DFT results

Q: What does ωB97M-V//ωB97X-D3(BJ) give for the dissociation of SeO2Br2⁻ into SeOBr2⁻ and O in the gas phase (remark: not checked against measurements)?
A: The dissociation energy D_0 is 3.00 eV.

Q: What does ωB97M-V//ωB97X-D3(BJ) give for the Cu⁻ + O dissociation channel of gas-phase CuO⁻ (remark: not checked against measurements; unsure, as CCSD(T) disagrees)?
A: The dissociation energy D_0 is 3.14 eV.

Task: estimate the ωB97M-V//ωB97X-D3(BJ) result for the gas-phase dissociation InMe(OH)⁺ → In(OH)⁺ + CH3 (remark: not checked against measurements).
Answer: dissociation energy D_0 3.11 eV

Q: What does ωB97M-V//ωB97X-D3(BJ) give for the gas-phase dissociation SbF2Br⁺ → SbF2⁺ + Br (remark: not checked against measurements)?
A: The dissociation energy D_0 is 1.01 eV.

Task: estimate the ωB97M-V//ωB97X-D3(BJ) result for the dissociation of PCl2(SH)⁻ into PCl(SH)⁻ and Cl in the gas phase (remark: not checked against measurements).
Answer: dissociation energy D_0 2.89 eV

Task: estimate the ωB97M-V//ωB97X-D3(BJ) result for the gas-phase dissociation SbH2Br⁻ → SbH2⁻ + Br (remark: not checked against measurements).
Answer: dissociation energy D_0 2.42 eV

Task: estimate the ωB97M-V//ωB97X-D3(BJ) result for the gas-phase dissociation GaMe2(NMe3)⁺ → GaMe2⁺ + NMe3 (remark: not checked against measurements).
Answer: dissociation energy D_0 1.93 eV

Q: What does ωB97M-V//ωB97X-D3(BJ) give for the gas-phase dissociation c-C4F6⁻ → C4F5⁻ (SMILES F[C]1C(F)=C(F)C1(F)F) + F (parent molecule: hexafluorocyclobutene) (remark: not checked against measurements)?
A: The dissociation energy D_0 is 3.49 eV.

Q: What does ωB97M-V//ωB97X-D3(BJ) give for the dissociation of SiH3Cl⁻ into SiH3⁻ and Cl in the gas phase (remark: not checked against measurements; the ion is at best metastable)?
A: The dissociation energy D_0 is 2.91 eV.

Q: What does ωB97M-V//ωB97X-D3(BJ) give for the gas-phase dissociation BMe(OiPr)⁺ → B(OiPr)⁺ + CH3 (remark: not checked against measurements)?
A: The dissociation energy D_0 is 5.62 eV.

Task: estimate the ωB97M-V//ωB97X-D3(BJ) result for the Cl⁻ + SiHI dissociation channel of isolated SiHClI⁻ (remark: not checked against measurements).
Answer: dissociation energy D_0 2.33 eV

Q: What does ωB97M-V//ωB97X-D3(BJ) give for the gas-phase dissociation TaCl4(NMe2)⁻ → TaCl4⁻ + NMe2 (remark: not checked against measurements; a ground state's spin is unsure)?
A: The dissociation energy D_0 is 3.35 eV.

Q: What does ωB97M-V//ωB97X-D3(BJ) give for SiClI2⁺ → SiI2⁺ + Cl (gas phase) (remark: not checked against measurements)?
A: The dissociation energy D_0 is 4.27 eV.

Task: estimate the ωB97M-V//ωB97X-D3(BJ) result for the gas-phase dissociation LaH(OMe)2⁺ (rearranged) → LaH(OMe)⁺ + OCH3 (remark: not checked against measurements).
Answer: dissociation energy D_0 2.92 eV

Task: estimate the ωB97M-V//ωB97X-D3(BJ) result for the gas-phase dissociation CoCl2(PMe3)⁻ → CoCl2⁻ + PMe3 (remark: not checked against measurements).
Answer: dissociation energy D_0 0.51 eV

Task: estimate the ωB97M-V//ωB97X-D3(BJ) result for the gas-phase dissociation SiMe(SH)⁺ → Si(SH) + CH3⁺ (remark: not checked against measurements).
Answer: dissociation energy D_0 4.65 eV

Task: estimate the ωB97M-V//ωB97X-D3(BJ) result for the OsS2 + S⁺ dissociation channel of isolated OsS3⁺ (remark: not checked against measurements).
Answer: dissociation energy D_0 5.62 eV

Task: estimate the ωB97M-V//ωB97X-D3(BJ) result for the gas-phase dissociation AgCl(CNMe)⁺ → AgCl⁺ + CNMe (CNMe: methyl isocyanide) (remark: not checked against measurements).
Answer: dissociation energy D_0 2.30 eV

Task: estimate the ωB97M-V//ωB97X-D3(BJ) result for the gas-phase dissociation Ti(vinyl)Cl3⁻ → Ti(vinyl)Cl2 + Cl⁻ (remark: not checked against measurements; unsure, as CCSD(T) disagrees).
Answer: dissociation energy D_0 2.83 eV

Task: estimate the ωB97M-V//ωB97X-D3(BJ) result for the gas-phase dissociation MoOCl2⁺ → MoOCl + Cl⁺ (remark: not checked against measurements).
Answer: dissociation energy D_0 8.05 eV

Q: What does ωB97M-V//ωB97X-D3(BJ) give for the gas-phase dissociation c-C4H6F2⁺ → C4H5F2 (SMILES FC1(F)[CH]CC1) + H⁺ (parent molecule: 1,1-difluorocyclobutane) (remark: not checked against measurements)?
A: The dissociation energy D_0 is 7.63 eV.

Task: estimate the ωB97M-V//ωB97X-D3(BJ) result for the gas-phase dissociation ZnMe(SH)⁻ → ZnMe⁻ + SH (remark: not checked against measurements).
Answer: dissociation energy D_0 2.92 eV

Task: estimate the ωB97M-V//ωB97X-D3(BJ) result for the dissociation of Ni(O)H⁻ into NiO⁻ and H in the gas phase (remark: not checked against measurements; unsure, as CCSD(T) disagrees; a ground state's spin is unsure).
Answer: dissociation energy D_0 3.47 eV

Task: estimate the ωB97M-V//ωB97X-D3(BJ) result for the gas-phase dissociation TeH(SiMe3)⁻ → Te(SiMe3)⁻ + H (remark: not checked against measurements; the ion is at best metastable).
Answer: dissociation energy D_0 0.30 eV